{"compound": "Cs2TlCrF6", "space_group": "Fm-3m", "method": "DFT-r2SCAN", "bulk modulus B [GPa]": 42}
{"compound": "Sc2InS", "space_group": "P63/mmc", "method": "PET-OMat-S (machine-learned potential)", "bulk modulus B [GPa]": 71}
{"compound": "lanthanum gallium telluride (La2GaTe)", "space_group": "No. 166", "method": "DFT-PBEsol", "bulk modulus B [GPa]": 55}
{"compound": "Ca3As2", "space_group": "P63/mmc", "method": "PET-OMat-S+D3(BJ) (machine-learned potential)", "bulk modulus B [GPa]": 38}
{"compound": "barium silver copper germanide (Ba2Ag4CuGe3)", "space_group": "No. 115", "method": "PET-MAD-S 1.6 (machine-learned potential)", "bulk modulus B [GPa]": 62}
{"compound": "Li2PbGeS3Se", "space_group": "No. 9", "method": "PET-OMat-S (machine-learned potential)", "bulk modulus B [GPa]": 23}
{"compound": "Cd4S2SeTe", "space_group": "No. 121", "method": "Stillinger-Weber (force field)", "bulk modulus B [GPa]": 54}
{"compound": "Au3Ag4In2", "space_group": "C2/m", "method": "SevenNet-l3i5 (machine-learned potential)", "bulk modulus B [GPa]": 94}
{"compound": "Nb-In compound Nb5In11", "space_group": "No. 99", "method": "MACE-MPA-0 (machine-learned potential)", "bulk modulus B [GPa]": 97}
{"compound": "strontium cobalt phosphide (SrCo4P3)", "space_group": "No. 123", "method": "PET-OMat-S (machine-learned potential)", "bulk modulus B [GPa]": 108}
{"compound": "Ti-Ni-Pd compound TiNi2Pd", "space_group": "No. 123", "method": "DFT-PBEsol", "bulk modulus B [GPa]": 211}
{"compound": "Zr6RuSe", "space_group": "P-1", "method": "DFT-PBEsol", "bulk modulus B [GPa]": 108}